Simulation summary

Formula	Space group	Theory	Theoretical band gap [eV]
FeMn2Co3Pt4	Amm2, orthorhombic	r²SCAN	0.00